- O vacancy with added N near the amorphous SiO$_{2}$/amorphous InGaZnO$_{4}$ interface, 2.2 Å into the amorphous InGaZnO4 from interface 1: HSE06 (remark: one site in one model) net spin moment (charge state -1) 0.00 μB, length of the N atom's shortest bond, to Ga (charge state -1) 1.85 Å, intrinsic atomic orbital (IAO) charge of the N atom (charge state -1) -1.09 e